Simulation summary

gaseous W(O)H⁺, triplet, cation of: hydridooxotungsten / PBE0-D3(BJ)//ωB97X-D3(BJ) (remark: the singlet is spin-contaminated, so the true gap is probably about twice this) / electronic energy of the singlet relative to the triplet 0.40 eV
gaseous Ir(N2)⁺, triplet, cation of: (dinitrogen)iridium / PBE0-D3(BJ)//ωB97X-D3(BJ) (remark: the singlet is spin-contaminated, so the true gap is probably about twice this) / electronic energy of the singlet relative to the triplet 0.23 eV
gaseous RhCl, name: rhodium monochloride / r2SCAN-D4//ωB97X-D3(BJ) (remark: the singlet is spin-contaminated, so the true gap is probably about twice this) / electronic energy of the singlet relative to the triplet 0.36 eV
gaseous Si(OMe)⁻, triplet, anion of: methoxosilicon / PBE0-D3(BJ)//ωB97X-D3(BJ) (remark: the singlet is spin-contaminated, so the true gap is probably about twice this) / electronic energy of the singlet relative to the triplet 0.17 eV
gaseous RuCl3⁺, triplet, cation of: ruthenium trichloride / r2SCAN-D4//ωB97X-D3(BJ) (remark: the singlet is spin-contaminated, so the true gap is probably about twice this) / electronic energy of the singlet relative to the triplet 0.37 eV
gaseous W(NtBu)(NMe2)⁻, triplet, anion of: (tert-butylimido)(dimethylamido)tungsten / r2SCAN-D4//ωB97X-D3(BJ) (remark: the singlet is spin-contaminated, so the true gap is probably about twice this; a ground state's spin is unsure) / electronic energy of the singlet relative to the triplet -0.05 eV
gaseous RhH, name: rhodium monohydride / PBE0-D3(BJ)//ωB97X-D3(BJ) (remark: the singlet is spin-contaminated, so the true gap may differ much) / electronic energy of the singlet relative to the triplet 0.24 eV
gaseous Zr(NH2)⁺, triplet, cation of: amidozirconium / r2SCAN-D4//ωB97X-D3(BJ) (remark: the singlet is spin-contaminated, so the true gap is probably about twice this) / electronic energy of the singlet relative to the triplet 0.24 eV
gaseous RhOI2⁻, triplet, anion of: diiodooxorhodium / B2GP-PLYP-D3(BJ)//ωB97X-D3(BJ) (remark: the singlet is spin-contaminated, so the true gap is probably about twice this) / electronic energy of the singlet relative to the triplet 0.21 eV
gaseous Ti(NMe2)3⁻, triplet, anion of: tris(dimethylamido)titanium / r2SCAN-D4//ωB97X-D3(BJ) (remark: the singlet is spin-contaminated, so the true gap may differ much; a ground state's spin is unsure) / electronic energy of the singlet relative to the triplet 0.10 eV
gaseous Te(OMe)⁺, triplet, cation of: methoxotellurium / r2SCAN-D4//ωB97X-D3(BJ) (remark: the singlet is spin-contaminated, so the true gap is probably about twice this) / electronic energy of the singlet relative to the triplet 0.27 eV
gaseous PbMe⁻, triplet, anion of: methyllead / r2SCAN-D4//ωB97X-D3(BJ) (remark: the singlet is spin-contaminated, so the true gap is probably about twice this) / electronic energy of the singlet relative to the triplet 0.21 eV
gaseous GeN⁺, triplet, cation of: germanium mononitride / PBE0-D3(BJ)//ωB97X-D3(BJ) (remark: the singlet is spin-contaminated, so the true gap is probably about twice this) / electronic energy of the singlet relative to the triplet 0.49 eV
gaseous Rh(EtCp)2⁻, triplet, anion of: bis(ethylcyclopentadienyl)rhodium / B2GP-PLYP-D3(BJ)//ωB97X-D3(BJ) (remark: a ground state's spin is unsure) / electronic energy of the singlet relative to the triplet -0.27 eV
gaseous Mo(OH)4, name: tetrahydroxomolybdenum / ωB97M-V//ωB97X-D3(BJ) (remark: the singlet is spin-contaminated, so the true gap may differ much) / electronic energy of the singlet relative to the triplet 0.23 eV
gaseous Mo(NH2)3⁻, triplet, anion of: triamidomolybdenum / r2SCAN-D4//ωB97X-D3(BJ) (remark: the singlet is spin-contaminated, so the true gap is probably about twice this) / electronic energy of the singlet relative to the triplet 0.47 eV